First-principles data

aluminum antimonide (AlSb); HSE06+D3; NAC-corrected ω_max at Γ: 353 cm⁻¹; long-wavelength LO phonon frequency ω_LO: 353 cm⁻¹; vs observed: zone-centre LO phonon 340 cm⁻¹ (300 K)
tetragonal Na3PS4 (P-421c); r2SCAN0; NAC-corrected ω_max at Γ: 590 cm⁻¹
hcp zinc; GGA-PBEsol (remark: the same as without the splitting, since it has no polar mode); NAC-corrected ω_max at Γ: 159 cm⁻¹
tetragonal potassium bifluoride; revPBE; NAC-corrected ω_max at Γ: 1644 cm⁻¹
Nb2AlC MAX phase; optB86b-vdW (remark: the same as without the splitting, since it is a metal in optB86b-vdW); NAC-corrected ω_max at Γ: 640 cm⁻¹
rock-salt europium sulfide; HSEsol; NAC-corrected ω_max at Γ: 258 cm⁻¹; long-wavelength LO phonon frequency ω_LO: 258 cm⁻¹; vs observed: zone-centre LO phonon 266 cm⁻¹ (300 K)
CaWO4 (I41/a); r2SCAN0; NAC-corrected ω_max at Γ: 967 cm⁻¹
anosovite-type tantalum(V) nitride; r2SCAN+D3; NAC-corrected ω_max at Γ: 964 cm⁻¹
spinel LiTi2O4; RPBE (remark: the same as without the splitting, since it is a metal in RPBE); NAC-corrected ω_max at Γ: 606 cm⁻¹
perovskite YTiO3 (Pnma); HSEsol; NAC-corrected ω_max at Γ: 700 cm⁻¹
calcium oxide (CaO); r2SCAN meta-GGA; NAC-corrected ω_max at Γ: 566 cm⁻¹; long-wavelength LO phonon frequency ω_LO: 566 cm⁻¹; vs observed: zone-centre LO phonon 577 cm⁻¹
Ta4AlC3 MAX phase; DFT-LDA (remark: the same as without the splitting, since it is a metal in LDA); NAC-corrected ω_max at Γ: 738 cm⁻¹
kyawthuite (bismuth antimonate); HSE06+D3; NAC-corrected ω_max at Γ: 812 cm⁻¹
AlN (F-43m); r2SCANh; NAC-corrected ω_max at Γ: 924 cm⁻¹; long-wavelength LO phonon frequency ω_LO: 924 cm⁻¹; vs observed: zone-centre LO phonon 902 cm⁻¹ (zincblende)
Ti2AlC MAX phase; SCAN (remark: the same as without the splitting, since it is a metal in SCAN); NAC-corrected ω_max at Γ: 662 cm⁻¹
rhombohedral rubidium chlorate (RbClO3) (R3m); r2SCAN meta-GGA; NAC-corrected ω_max at Γ: 1021 cm⁻¹